Computed values

Crystal & Space group & System & Functional & Remark & Result \\
\hline
α-cristobalite SiO2(101) with 4.9 single silanols per nm² & - & band of the antisymmetric Hf-Cl stretch of Cl bonded to Hf (one mode per cell) at the reacting site after the step Zn-O-H* + HfCl4 → Zn-O-HfCl3* + HCl (earlier: ZnMe2 binds at O-H and loses Me as CH4, then H2O replaces the grafted group's Me with OH, releasing CH4), 1.6 nm² cell & rev-vdW-DF2 & such values missed their lab check in r2SCAN+rVV10; the product may have lower forms; less sure, as it couples to atoms that were held & harmonic wavenumber 380 cm-1 \\
monoclinic HfO2 & P21/c & Lu on Hf's site next to S on O's site, charge +3, at a 3-fold site of O, C1 symmetry, local vibrational mode: the 2nd highest of 2, mainly a stretch of O-S & RPBE at r²SCAN's lattice & its lab check passed, but had no case like this; may lie within the host's longitudinal optical band & harmonic wavenumber 826 cm-1 \\
rhombohedral AlLaO$_{3}$ & - & H at an interstitial site adjacent to H at an interstitial site ($\mathrm{H_{i}}$–$\mathrm{H_{i}}$), charge 0, Ci symmetry, local vibrational mode: the 3rd highest of 5, mainly a rattling of the whole H2 molecule & RPBE at r²SCAN's lattice & - & harmonic wavenumber 1385 cm-1 \\
Rh(111) with no preadsorbed species & - & band of the antisymmetric C-H stretch of CH2 bonded to C and Zn (mixed with the antisymmetric C-H stretch of CH3 bonded to C; one mode per cell) at the reacting site after the step ZnEt2 → ZnEt* + Et*, 1.0 nm² per periodic cell & r²SCAN+rVV10 & such values missed their lab check in r2SCAN+rVV10; the product may have lower forms & harmonic wavenumber 3074 cm-1; anharmonic wavenumber (Morse estimate) 2943 cm-1; harmonic wavenumber with D in place of H 2276 cm-1 \\
alpha-Al$_{2}$O$_{3}$ & - & C replacing Al adjacent to La replacing Al (CAl–LaAl), charge +1, C1 symmetry, local vibrational mode: the 3rd highest of 3, mostly of atoms other than the defect's C & PBEsol at r²SCAN's lattice & its lab check passed, but had no case like this & harmonic wavenumber 1043 cm-1 \\
fluorinated hexagonal La2O3(0001), with 15.0 F per nm² & - & band of the antisymmetric La-O stretch of O bonded to three La (one mode per cell), 1.2 nm² per periodic cell & GGA-PBEsol & such values missed their lab check in r2SCAN+rVV10; one of several forms of this termination & harmonic wavenumber 480 cm-1 \\
alpha-GaN & - & Al replacing Ga adjacent to Si replacing Ga (AlGa–SiGa), charge +1, Cs symmetry, local vibrational mode: the 2nd highest of 9 found about its light atoms, mainly a stretch of N-Si & PBEsol at r²SCAN's lattice & further local modes may be missing; may lie within the host's longitudinal optical band & harmonic wavenumber 756 cm-1 \\
Mo(110) with no preadsorbed species & - & band of the C-H stretch of CH3 bonded to two Mo and Pt (the 3rd highest in wavenumber of 3 such; one mode per cell) at the reacting site after the step Pt(MeCp)Me3 → Pt(MeCp)Me2* + Me*, 1.1 nm² per periodic cell & rev-vdW-DF2 & such values missed their lab check in r2SCAN+rVV10; other bonds also changed, which the equation doesn't show; the product may have lower forms & harmonic wavenumber 2161 cm-1 \\
bare (100) facet of TiN & - & band of the Hf-Cl stretch of Cl bonded to Hf and Ti (2 modes per cell) at the reacting site after the step HfCl4 → HfCl3* + Cl*, 1.2 nm² per periodic cell & rev-vdW-DF2 & such values missed their lab check in r2SCAN+rVV10; the product may have lower forms; less sure, as it couples to atoms that were held & harmonic wavenumber (intensity-weighted mean) 335 cm-1 \\
Ir(111) with no preadsorbed species & - & band of the C-C stretch of CH bonded to two C and Ir (mixed with the bend of CH bonded to two C and Ir; the highest in wavenumber of 3 such; one mode per cell) at the reacting site after the step RuCp2 → Ru(C5H5)* + C5H5*, 1.0 nm² per periodic cell & rev-vdW-DF2 & such values missed their lab check in r2SCAN+rVV10; the product may have lower forms & harmonic wavenumber 1280 cm-1 \\
θ-TaN(0001), with a full layer of NH in the places of the next N & - & band of the bend of NH bonded to three Ta (the 3rd highest in wavenumber of 3 such; 11 modes per cell), 0.9 nm² per periodic cell & GGA-PBEsol & such values missed their lab check in r2SCAN+rVV10; an idealized termination & harmonic wavenumber (intensity-weighted mean) 608 cm-1 \\
otherwise clean Si0.75Ge0.25(001)-2×1 & - & band of the bend of SiH bonded to three Si (mixed with the bend of SiH bonded to Ge and two Si; 2 modes per cell) at the reacting site before the step H* + H* → H2(g) (at the two atoms of one dimer (Si-H and Si-H)), 2.4 nm² cell & r²SCAN+rVV10 & - & harmonic wavenumber (intensity-weighted mean) 627 cm-1; harmonic wavenumber with D in place of H 461 cm-1 \\
H-passivated Si(100)-2×1 surface made up of H–Si–Si–H dimers & - & band of the N-C stretch of CH2 bonded to C and N (mixed with the N-C stretch of CH3 bonded to N; the higher in wavenumber of 2 such; 3 modes per cell) at the reacting site after the step Si-H* + Hf(NEtMe)4 → Si-Hf(NEtMe)3* + HNEtMe, 1.2 nm² per periodic cell & GGA-PBEsol & the product may have lower forms & harmonic wavenumber (intensity-weighted mean) 1163 cm-1 \\
4H-SiC & P63mc & C on Si's site next to vanadium (V, which isn't a vacancy) on Si's site, 4H polytype, charge 0, C1 symmetry, local vibrational mode: the highest of 6, mostly of atoms other than the defect's C, in a phonon gap & HSE06 at r²SCAN's lattice & its lab check passed, but had no case like this & harmonic wavenumber (96-site cell, one k-point) 733 cm-1 \\
amorphous InGaZnO$_{4}$ with 6.9 OH/nm² & - & band of the rock of CH2 bonded to C and Zn (mixed with the rock of CH3 bonded to C; one mode per cell) at the reacting site before the step O-H* + O-ZnEt* → (O)2Zn* + C2H6 (earlier: ZnEt2 binds at O-H and loses Et as C2H6), 1.2 nm² per periodic cell & rev-vdW-DF2 & such values missed their lab check in r2SCAN+rVV10; one small patch, and a learned potential made the glass & harmonic wavenumber 621 cm-1 \\
NH$_{2}$/NH-terminated β-Si$_{3}$N$_{4}$(0001) (6.0 NH$_{2}$ nm⁻², 6.0 NH nm⁻²) & - & band of the bend of CH bonded to two C (mixed with the C-C stretch of CH bonded to two C; the highest in wavenumber of 9 such; one mode per cell) at the reacting site after the step N-H* + SiPh(OMe)3 → N-SiPh(OMe)2* + MeOH, 1.5 nm² per periodic cell & r²SCAN+rVV10 & such values missed their lab check in r2SCAN+rVV10; the product may have lower forms & harmonic wavenumber 1511 cm-1; harmonic wavenumber with D in place of H 1376 cm-1 \\
cubic O$_{3}$Y$_{2}$ & - & Al replacing Y adjacent to N replacing O (AlY–NO), charge +3, C1 symmetry, local vibrational mode: the 3rd highest of 6 & HSE06 at r²SCAN's lattice & its lab check passed, but had no case like this & harmonic wavenumber 713 cm-1 \\
bare Ge(100), with buckled dimers (p(2×2)) & - & band of the antisymmetric C-H stretch of CH3 bonded to Si (6 modes per cell) at the reacting site after the step SiMe3(NMe2) → SiMe3* + NMe2*, 1.3 nm² cell & rev-vdW-DF2 & the product may have lower forms & harmonic wavenumber (intensity-weighted mean) 2996 cm-1 \\
zinc-blende AlAs & F-43m & C on As's site next to Te on As's site, charge 0, Cs symmetry, local vibrational mode: the 11th highest of 13 found about its light atoms, mostly of atoms other than the defect's C, in a phonon gap & r²SCAN & its lab check passed, but had no case like this; further local modes may be missing & harmonic wavenumber 261 cm-1; harmonic wavenumber (¹³C in place of ¹²C at the defect's C) 260 cm-1 \\
Ru(0001) with no preadsorbed species & - & band of the symmetric N-C stretch of CH3 bonded to N (4 modes per cell) at the reacting site after the step Ti(NMe2)4 → Ti(NMe2)3* + NMe2*, 1.0 nm² per periodic cell & rev-vdW-DF2 & such values missed their lab check in r2SCAN+rVV10; the product may have lower forms & harmonic wavenumber (intensity-weighted mean) 924 cm-1 \\
ZrSiO4 & I41/amd & vacancy of Zr next to interstitial H, charge -3, C1 symmetry, local vibrational mode: the only one, mainly a stretch of O-H & HSE06 at r²SCAN's lattice & - & harmonic wavenumber 3642 cm-1 \\
wurtzite OZn & P6$_{3}$mc & Cu replacing Zn adjacent to Si replacing Zn (CuZn–SiZn), charge +1, C1 symmetry, local vibrational mode: the 2nd highest of 6 & r²SCAN & its lab check passed, but had no case like this & harmonic wavenumber 820 cm-1; harmonic wavenumber (³⁰Si in place of ²⁸Si at the defect's Si) 808 cm-1; harmonic wavenumber (¹⁸O in place of ¹⁶O at an O 1.67 Å from the defect's Si) 805 cm-1 \\
bare Al(111) & - & band of the rock of CH3 bonded to N (the 3rd highest in wavenumber of 4 such; 2 modes per cell) at the reacting site after the step SiMe3(NMe2) → SiMe3* + NMe2*, 1.1 nm² cell & r²SCAN+rVV10 & such values missed their lab check in r2SCAN+rVV10; the product may have lower forms & harmonic wavenumber (intensity-weighted mean) 1080 cm-1; harmonic wavenumber with D in place of H 829 cm-1 \\
α-OSn & P4/nmm & vacancy on the Sn sublattice adjacent to H at an interstitial site ($\mathrm{V_{Sn}}$–$\mathrm{H_{i}}$), charge -1, C1 but nearly Cs symmetry, local vibrational mode: the highest of 3, mainly a stretch of O-H & HSE06 at r²SCAN's lattice & - & harmonic wavenumber 3734 cm-1 \\
m-O$_{2}$Zr & - & C replacing O adjacent to Ca replacing Zr (CO–CaZr), charge +4, at a 3-fold site of O, C1 symmetry, local vibrational mode: the 4th highest of 4 & r²SCAN & its lab check passed, but had no case like this; may lie within the host's longitudinal optical band & harmonic wavenumber 834 cm-1 \\
CaF$_{2}$ & Fm-3m & H at an interstitial site adjacent to H at an interstitial site ($\mathrm{H_{i}}$–$\mathrm{H_{i}}$), charge 0, D3d symmetry, local vibrational mode: the 2nd highest of 3, mainly a rattling of the whole H2 molecule, 2-fold degenerate & r²SCAN & - & harmonic wavenumber 721 cm-1; harmonic wavenumber (from the fewer displacements used to compare functionals) 727 cm-1; harmonic wavenumber (D in place of H at both of the defect's H) 524 cm-1 \\
zinc-blende AsGa & - & Mg replacing Ga adjacent to S replacing As (MgGa–SAs), charge 0, C3v symmetry, local vibrational mode: the 2nd highest of 2, 2-fold degenerate & PBEsol at r²SCAN's lattice & - & harmonic wavenumber (64-site cell, one k-point) 318 cm-1 \\
rutile GeO$_{2}$ & P4$_{2}$/mnm & vacancy on the O sublattice adjacent to H at an interstitial site ($\mathrm{V_{O}}$–$\mathrm{H_{i}}$), charge +1, C2v symmetry, local vibrational mode: the 2nd highest of 3 & RPBE at r²SCAN's lattice & the H fills the vacancy & harmonic wavenumber 996 cm-1 \\
zinc-blende TeZn & - & P replacing Te adjacent to H at an interstitial site ($\mathrm{P_{Te}}$–$\mathrm{H_{i}}$), charge 0, C3v symmetry, local vibrational mode: the highest of 7 found about its light atoms, mainly a stretch of P-H & HSE06 at r²SCAN's lattice & the defect has a further local mode, which wasn't calculated & harmonic wavenumber (64-site cell, one k-point) 2318 cm-1 \\
HfZrO4 & Pc & Ga on Hf's site next to N on O's site, polar orthorhombic phase, Hf and Zr in alternate (001) planes, charge +3, at a 3-fold site of O, C1 symmetry, local vibrational mode: the highest of 2 found about its light atoms & r²SCAN & its lab check passed, but had no case like this; further local modes may be missing & harmonic wavenumber 1227 cm-1; harmonic wavenumber (¹⁵N in place of ¹⁴N at the defect's N) 1204 cm-1; harmonic wavenumber (¹⁸O in place of ¹⁶O at an O 1.31 Å from the defect's N) 1203 cm-1 \\
β-Ga$_{2}$O$_{3}$ & C2/m & In replacing Ga adjacent to Si replacing Ga (InGa–SiGa), charge +1, at a 6-fold site of Ga and a 4-fold site of Ga, C1 symmetry, local vibrational mode: the 3rd highest of 4, mainly a stretch of O-Si & HSE06 at r²SCAN's lattice & its lab check passed, but had no case like this & harmonic wavenumber 868 cm-1 \\
c-AsB & - & C replacing As adjacent to C replacing As (CAs–CAs), charge 0, Cs symmetry, local vibrational mode: the 7th highest of 12 found about its light atoms, in a phonon gap & r²SCAN & its lab check passed, but had no case like this; the structure may be metastable in r2SCAN; a nearby empty level may soften the modes too much; further local modes may be missing & harmonic wavenumber 437 cm-1; harmonic wavenumber (¹³C in place of ¹²C at both of the defect's C) 431 cm-1 \\